Calculated properties

We ran r2SCAN+U on Ba₂CoSbO₆ (space group I4/mmm) and found that its electron mass (in the ab plane) is 13 m_e and its electron mass (along c) is 5.2 m_e.

We ran r2SCAN+rVV10 shifted to the HSE06 gap on Cs₂LuScS₄ (space group P3̄m1) and found that its onset of direct absorption at 1 per μm is 3.76 eV, its calculated onset above band gap is 0.96 eV, its onset of direct absorption at 10 per μm is 3.82 eV, its direct absorption at 589 nm is 0.00 per μm and its efficiency of an ideal solar cell 0.5 μm thick by direct absorption is 0.3 %.

When GeS (space group Cmcm) is calculated with r2SCAN+rVV10, the mean Bader basin volume (Ge) is 17.1 Å³ and the mean Bader basin volume (S) is 23.0 Å³.

We ran r2SCAN on Mn₄NiIrAl₂ (space group P4̄m2) and found that its states at the Fermi level is 0.45 per eV per atom.

We ran r2SCAN on TiZnAl (space group Imma) and found that its log moment slope with log volume is 1.62 and its hydrostatic bulk modulus is 118 GPa.

When CaNi₄Si₂ (space group I4/mcm) is calculated with r2SCAN, the resistivity times mean free path along worst axis is 20.1 ×10⁻¹⁶ Ω m².

When Pb₂MnSbO₈ (space group C2/m) is calculated with HSE06, the calculated least direct gap is 1.06 eV.

When Sc₄Cd₃Al (space group P4/mmm) is calculated with r2SCAN, the unscreened plasma energy of free electrons is 3.41 eV, the least unscreened plasma energy over polarisations is 2.75 eV, the lowest plasmon is 12.62 eV, the plasmonic quality −ε1/ε2 at 633 nm is 0.15, the sunlight absorbed by an opaque piece is 47 % and the daylight through a 10 nm film is 30 %.

We ran r2SCAN+U on xanthiosite (Ni₃(AsO₄)₂) and found that its mean Bader basin volume (Ni) is 8.8 Å³, its mean Bader basin volume (As) is 7.6 Å³ and its mean Bader basin volume (O) is 12.4 Å³.

When Sm₂O₂S (space group P3̄m1) is calculated with r2SCAN, the electron density of states mass is 1.0 m_e, the effective density of conduction states at 300 K is 2.6e+19 per cm³, the distance to the next conduction band is 2.12 eV, the hole mass is 1.2 m_e, the hole density of states mass is 2.8 m_e and the effective density of valence states at 300 K is 1.1e+20 per cm³.

When MgPd₅Au₂ (space group I4/mmm) is calculated with r2SCAN, the formation energy is -0.3 eV per atom.

When AgAu (space group Pmma) is calculated with HSE06, the calculated band gap is 0.0 eV.